## Ru(0001), with a quarter layer of O in hcp hollows (2×2), surface Ru atom (bonded to O and 9 Ru, and to Cl of the adsorbate; 1.1 Å below the adsorbate-free surface's top heavy atom; one of 4 alike) beside reacted SiMeCl3 (split into CH3ClSi (on O and Ru) and 2 × Cl (on Ru)), coverage 0.99 per nm²
RPBE ΔSCF on r²SCAN+rVV10 geometries results
remark: its lab check passed, but had no case like this; other products may be lower
core-level Ru 3d5/2 binding energy (from the Fermi level, calibrated to one measured line): 280.09 eV
core-level Ru 3d5/2 binding-energy shift (relative to the substrate's own line): 0.10 eV

## RuAl(110) (clean surface), surface Ru atom (bonded to 6 Al and 4 Ru, and to 2 C of the adsorbate; 0.1 Å above the adsorbate-free surface's top heavy atom; one of 2 alike) beside intact adsorbed Pt(MeCp)Me3, adsorbed at a surface density of 1.00 × 10¹⁴ per cm²
r²SCAN ΔSCF on r²SCAN+rVV10 geometries results
remark: its lab check passed, but had no case like this; partly dissociated, with a bond stretched by over 18%; its calibration, in a metal, may not carry over; at best metastable, as a reacted form is lower
core-level Ru 3d5/2 binding energy (from the Fermi level, calibrated to one measured line): 278.86 eV